B2GP-PLYP-D3(BJ)//ωB97X-D3(BJ) gives the gas-phase dissociative ionization e⁻ + Zr(MeCp)2Me → Zr(MeCp)2 + CH3⁺ + 2 e⁻ (remark: not checked against measurements) a thermodynamic threshold (T = 0 K) of 12.78 eV.
r2SCAN-D4//ωB97X-D3(BJ) predicts that the gas-phase dissociative ionization e⁻ + RhMe(CO)2 → RhMe(CO)⁺ + CO + 2 e⁻ (remark: not checked against measurements) has a thermodynamic threshold (T = 0 K) of 9.64 eV.
ωB97M-V//ωB97X-D3(BJ) predicts that dissociative attachment (e + CuH → Cu + H⁻, gas phase) (remark: not checked against measurements) has a thermodynamic threshold (T = 0 K) of 2.00 eV.
r2SCAN-D4//ωB97X-D3(BJ) predicts that the gas-phase EI fragmentation pathway SiHF2 + e⁻ → SiHF + F⁺ + 2e⁻ (remark: not checked against measurements) has a thermodynamic threshold (T = 0 K) of 23.02 eV.
ωB97M-V//ωB97X-D3(BJ) gives the gas-phase ion-pair formation e⁻ + InF3(py) → InF2(py)⁺ + F⁻ + e⁻ (py: pyridine) (remark: not checked against measurements) a thermodynamic threshold (T = 0 K) of 8.34 eV.
PBE0-D3(BJ)//ωB97X-D3(BJ) predicts that the gas-phase dissociative electron attachment e⁻ + Ti(OMe)3 → Ti(OMe)2⁻ + OCH3 (remark: not checked against measurements) has a thermodynamic threshold (T = 0 K) of 4.05 eV.
CCSD(T)//ωB97X-D3(BJ) predicts that the gas-phase ion-pair formation e⁻ + InH3(OMe2) → InH3⁻ + Me2O⁺ + e⁻ (remark: not checked against measurements) has a thermodynamic threshold (T = 0 K) of 9.98 eV.
B2GP-PLYP-D3(BJ)//ωB97X-D3(BJ) gives the gas-phase electron-impact dissociative ionization RhO + e⁻ → O⁺ + Rh + 2e⁻ (remark: not checked against measurements; a ground state's spin is unsure; an atom's spin-orbit lowering may be too small) a thermodynamic threshold (T = 0 K) of 17.91 eV.
CCSD(T)//ωB97X-D3(BJ) gives the SbH2⁺ + NH2 + 2e⁻ channel in electron ionization of gas-phase SbH2(NH2) (remark: not checked against measurements) a thermodynamic threshold (T = 0 K) of 11.14 eV.
ωB97M-V//ωB97X-D3(BJ) gives the gas-phase dissociative ionization e⁻ + ZnMe(iBu) → ZnMe⁺ + iBu + 2 e⁻ (remark: not checked against measurements) a thermodynamic threshold (T = 0 K) of 10.25 eV.
PBE0-D3(BJ)//ωB97X-D3(BJ) predicts that the gas-phase dissociative electron attachment e⁻ + GeMe3(SiCl3) → GeMe2(SiCl3) + CH3⁻ (remark: not checked against measurements) has a thermodynamic threshold (T = 0 K) of 3.32 eV.
ωB97M-V//ωB97X-D3(BJ) predicts that the gas-phase dissociative ionization e⁻ + Sn(OtBu) → Sn + OtBu⁺ (rearranged) + 2 e⁻ (remark: not checked against measurements; an atom's spin-orbit lowering may be too small) has a thermodynamic threshold (T = 0 K) of 9.03 eV.